Calculated properties

Calculations on C on O's site next to Ta on Hf's site in HfO2 in Pca21 (charge 0, spin 1/2, on the O site with 3 Hf at a mean 2.10 Å, about C1 symmetry, nucleus: O with 3 Hf at 2.03 to 2.13 Å, 2.91 Å from the atom with the most spin) with r2SCAN on HSE06 geometries (remark: this charge is never the stable one; the electron may be partly the host's own) yield a quadrupolar coupling constant χ of oxygen-17 of 1.66 MHz and a site spin magnetisation (Voronoi-cell integration) of 0.017 electrons. With r2SCAN on HSE06 geometries, we obtain for a defect pair of a La atom occupying a Zr lattice site and a F atom occupying an O lattice site (La_Zr–F_O) in monoclinic zirconium dioxide in P2_1/c, No. 14 (charge +1, spin 1/2, on the O site with 3 Zr at a mean 2.09 Å, about C1 symmetry, nucleus: O with 1 O at 2.10 Å and 4 Zr at 2.22 to 2.47 Å, 2.1 Å from the atom with the most spin) (remark: a lower, rearranged state exists) a quadrupolar coupling constant χ of oxygen-17 of -6.66 MHz and a site spin magnetisation (Voronoi-cell integration) of 0.434 electrons.